formula & symmetry & case & method & remark & result \\
\hline
ZrSiO$_{4}$ & I4$_{1}$/amd & nearest-neighbor La$_\text{Zr}$–La$_\text{Zr}$ pair, charge +2, spin 2, about C2 symmetry, nucleus: O with 1 Si at 1.65 Å and 2 Zr at 2.20 to 2.30 Å, 2.3 Å from the atom with the most spin, mean of 2 alike & PBEsol on HSE06 geometries & the defect's images may have set the spin's place & ¹⁷O hyperfine coupling (A$_{xx}$ + A$_{yy}$ + A$_{zz}$)/3 -7.34 MHz; electron–nuclear dipolar coupling constant T for ¹⁷O (A∥ = A$_{iso}$ + 2T) -10.8 MHz; C$_{Q}$(¹⁷O) 3.00 MHz; site spin magnetisation (Voronoi-cell integration) 0.276 electrons \\
alpha-Al2O3 & R-3c & S on O's site, charge +1, spin 1/2, about C2 symmetry, nucleus: O with 4 Al at 1.84 to 2.06 Å, 2.74 Å from the atom with the most spin, mean of 2 alike & HSE06 & this charge is never the stable one & ¹⁷O hyperfine coupling (A$_{xx}$ + A$_{yy}$ + A$_{zz}$)/3 -3.24 MHz; electron–nuclear dipolar coupling constant T for ¹⁷O (A∥ = A$_{iso}$ + 2T) -2.33 MHz; C$_{Q}$(¹⁷O) 2.50 MHz; η 0.50; site spin magnetisation (Voronoi-cell integration) 0.011 electrons; integrated p spin density inside the atomic PAW sphere 0.009 electrons \\
MgO & Fm-3m & Au on Mg's site, charge 0, spin 1/2, about D4h symmetry, nucleus: O with 5 Mg at 2.04 to 2.15 Å and 1 Au at 2.19 Å, 2.19 Å from the atom with the most spin, mean of 4 alike & DD-PBE0 on HSE06 geometries & - & ¹⁷O hyperfine coupling (A$_{xx}$ + A$_{yy}$ + A$_{zz}$)/3 -60.2 MHz; electron–nuclear dipolar coupling constant T for ¹⁷O (A∥ = A$_{iso}$ + 2T) -19.8 MHz; C$_{Q}$(¹⁷O) -3.73 MHz; site spin magnetisation (Voronoi-cell integration) 0.112 electrons \\
zircon-type HfSiO$_{4}$ & - & nearest-neighbor P$_\text{Si}$–La$_\text{Hf}$ pair, charge -1, spin 1/2, about C1 symmetry, nucleus: O with 1 Si at 1.63 Å and 2 Hf at 2.11 to 2.26 Å, 3.21 Å from the atom with the most spin & HSE06 & this charge is never the stable one & ¹⁷O hyperfine coupling (A$_{xx}$ + A$_{yy}$ + A$_{zz}$)/3 -12.8 MHz; electron–nuclear dipolar coupling constant T for ¹⁷O (A∥ = A$_{iso}$ + 2T) -2.11 MHz; C$_{Q}$(¹⁷O) -2.78 MHz; η 0.89; site spin magnetisation (Voronoi-cell integration) 0.026 electrons; net s-electron spin within the atom's projector augmented-wave sphere 0.001 electrons \\